DFT (r2SCAN) run on film of ZrGe2 on In2AsP(001) finished: specific interfacial energy = -0.182 J/m²
DFT (r2SCAN) run on film of Ti on AlAs(001) finished: specific interfacial energy = -0.239 J/m²
DFT (r2SCAN) run on Er3Si5 on CdS(000-1) finished: specific interfacial energy = -1.44 J/m²
DFT (r2SCAN) run on film of Ir2Si on SiGe(001) finished: specific interfacial energy = 0.0915 J/m²
DFT (r2SCAN) run on film of Rh on InGaAs2(001) finished: specific interfacial energy = 0.0860 J/m²
DFT (r2SCAN) run on film of Pb on CdSe(0001) finished: specific interfacial energy = 0.121 J/m²
DFT (r2SCAN) run on film of W on ZnS(001) finished: specific interfacial energy = 2.02 J/m²
DFT (r2SCAN) run on film of WSi2 on InAs(001) finished: specific interfacial energy = 2.16 J/m²
DFT (r2SCAN) run on film of TiN on BP(001) finished: specific interfacial energy = 2.19 J/m²
DFT (r2SCAN) run on film of Y3Si5 on SiGe(110) finished: specific interfacial energy = 0.521 J/m²
DFT (r2SCAN) run on WSi2 on ZnS(110) finished: specific interfacial energy = 1.93 J/m²
DFT (r2SCAN) run on film of ErSi on GaP(001) finished: specific interfacial energy = -0.157 J/m²
DFT (r2SCAN) run on film of CoSi on In2AsP(110) finished: specific interfacial energy = 1.67 J/m²
DFT (r2SCAN) run on film of Ca on CdZnTe2(001) finished: specific interfacial energy = -3.21 J/m²
DFT (r2SCAN) run on film of NbSi2 on InAs(110) finished: specific interfacial energy = 1.56 J/m²
DFT (r2SCAN) run on Sr on BeTe(001) finished: specific interfacial energy = -2.33 J/m²